According to rev-vdW-DF2, the reaction CH3CCH2N(CH3)CH3* → N(CH3)2* + CH3CCH2* on Ni/Si-terminated NiSi(111) has a length of the breaking C-N bond in the transition state of 2.07 Å, a ν‡ (magnitude of the imaginary frequency, fixed slab) of 314 1/cm, a net QTAIM charge on the adsorbate in the transition state of -1.20 e and a zero-point energy correction to the forward activation energy of -0.12 eV. At the rev-vdW-DF2 level, the surface reaction HCN(a) → CH(a) + N(a) on Ru(0001) at a pre-existing CH coverage of 9.8 nm⁻² (in-plane cell area 1.02 nm²) shows a length of the breaking C-N bond in the transition state of 1.88 Å, a ν‡ (magnitude of the imaginary frequency, fixed slab) of 490 1/cm, a net QTAIM charge on the adsorbate in the transition state of -0.96 e and a zero-point energy correction to the forward activation energy of -0.05 eV. According to rev-vdW-DF2, CH₂NCH₂(a) → CH₂N(a) + CH₂(a) at the Si-terminated WSi₂(112) surface, tetragonal polymorph (remark: the surface itself rearranges) has a length of the breaking C-N bond in the transition state of 2.29 Å, a ν‡ (magnitude of the imaginary frequency, fixed slab) of 312 1/cm, a net QTAIM charge on the adsorbate in the transition state of -2.37 e and a zero-point energy correction to the forward activation energy of -0.10 eV. At the rev-vdW-DF2 level, CH₂NH₂(a) → CH₂(a) + NH₂(a) on the rhodium (111) surface shows a length of the breaking C-N bond in the transition state of 2.19 Å, a ν‡ (magnitude of the imaginary frequency, fixed slab) of 455 1/cm, a net QTAIM charge on the adsorbate in the transition state of -0.32 e and a zero-point energy correction to the forward activation energy of -0.21 eV. According to rev-vdW-DF2, the surface reaction CH₃N_ads → CH₃_ads + N_ads on CoSi₂(110), Co/Si termination has a length of the breaking C-N bond in the transition state of 2.00 Å, a ν‡ (magnitude of the imaginary frequency, fixed slab) of 594 1/cm, a net QTAIM charge on the adsorbate in the transition state of -1.62 e and a zero-point energy correction to the forward activation energy of -0.11 eV. According to rev-vdW-DF2, the reaction CNH2* → NH2* + C* on Ir(111) has a length of the breaking C-N bond in the transition state of 2.21 Å, a ν‡ (magnitude of the imaginary frequency, fixed slab) of 278 1/cm, a net QTAIM charge on the adsorbate in the transition state of -0.55 e and a zero-point energy correction to the forward activation energy of -0.05 eV. According to rev-vdW-DF2, loss of one N atom from adsorbed CCN to the surface, forming C2* and N*, on Al-terminated Al₃Ti(110) has a length of the breaking C-N bond in the transition state of 1.86 Å, a ν‡ (magnitude of the imaginary frequency, fixed slab) of 433 1/cm, a net QTAIM charge on the adsorbate in the transition state of -4.24 e and a zero-point energy correction to the forward activation energy of -0.08 eV. According to rev-vdW-DF2, CNH* dissociation into NH* and C* on the Co/Si-terminated CoSi(100) surface has a length of the breaking C-N bond in the transition state of 2.09 Å, a ν‡ (magnitude of the imaginary frequency, fixed slab) of 305 1/cm, a net QTAIM charge on the adsorbate in the transition state of -1.82 e and a zero-point energy correction to the forward activation energy of -0.02 eV.